DFT results

At the PBEsol level, MgAgAs (#129) (fixed MgAgSb cell) shows a lowest zone-center optical phonon frequency (negative if imaginary) of 35.96 cm⁻¹. According to r2SCAN, CaF2 (Fm-3m) (+2.25% shear strain between [001] and [110]) has a strain energy of 0.747 meV per atom and a shear stress of 0.791 GPa. At the LDA level, Li2TlAsO4 (#121) shows a m_e* of 0.77 m_e. According to LDA, Au2Al (#140) (remark: doubtful) has a density of states within about 0.2 eV of the Fermi energy of 0.210 states/eV per atom. At the r2SCAN level, Na2PbSnCl6 (#146) (remark: without LO-TO splitting) shows a highest Γ-point phonon frequency of 232 cm⁻¹. At the PET-OMAD-S (machine-learned potential) level, LiCuGa2Se4 (I-42m) (-0.5% uniaxial strain along [100]) shows a strain energy of 0.060 meV per atom and a uniaxial stress (+ tensile, − compressive) of -0.184 GPa. At the HSE06 level, B3N2As (#119) (under 5 GPa) shows a theoretical minimum direct energy gap of 1.956 eV. At the PET-MAD-S 1.6 (machine-learned potential) level, Cu10InSn (#12) ((010) plane strained biaxially by -1.6%) shows an average volume per atom of 13 Å^3/atom. At the HSE06 level, TiSi2O6 (#162) shows a theoretical minimum direct energy gap of 4.173 eV. According to rev-vdW-DF2, h-BN (#194) (under 4 GPa) (remark: doubtful) has a c-axis component of the lattice thermal conductivity tensor at 300 K of 19.96 W/mK. Measurements on BN (hexagonal, P63/mmc) at ambient pressure find a thermal conductivity of 1.7 W/(m K) (polycrystal, along c, 298 K, pyrolytic BN, textured). At the HSE06 level, CsH2PO3S (#8) shows a theoretical minimum direct energy gap of 5.891 eV. According to HSE06, orthorhombic BaTiO3 has a theoretical energy band gap of 3.7 eV. In the lab, BaTiO3 (P4mm) shows a band gap of 3.15 eV. At the PBEsol level, ordered In0.5Al0.5P0.5As0.5 (#115) shows a formation energy of -0.3 eV atom⁻¹. At the HSE06 level, wurtzite-derived BeSiN2 shows a lowest zone-center optical phonon frequency (negative if imaginary) of 302.2 cm⁻¹. At the HSE06 level, HfMn2S6 (P-3m1) shows a highest spin magnetic moment among all atomic sites of 3.543 Bohr magnetons. At the rev-vdW-DF2 level, CaYS2 (#166) shows a formation energy of -2.3 eV atom⁻¹.